Simulation summary

- La2FeAlO6 (space group R-3), (11-20) surface, ending in O over O and O, from the bulk band edges: HSE06 E_vac − E_CBM 3.22 eV
- tetragonal Gd₂NiO₄(103) surface (space group I4/mmm, #139), half a plane of O termination above O and Gd, from the bulk band edges: r²SCAN+U E_vac − E_CBM 2.70 eV
- orthorhombic V₂Te₂O₉(110) surface (space group Fdd2, #43), O termination above O, O, Te, VO, TeO, VO₃ and 2 O, from the bulk band edges: HSE06 E_vac − E_CBM 5.43 eV
- orthorhombic La₆BO₆N₃(011) surface (space group Cmcm, #63), ON (out of LaO₂N) termination above LaO (out of LaO₂N) and La, from the bulk band edges: r²SCAN E_vac − E_CBM 2.20 eV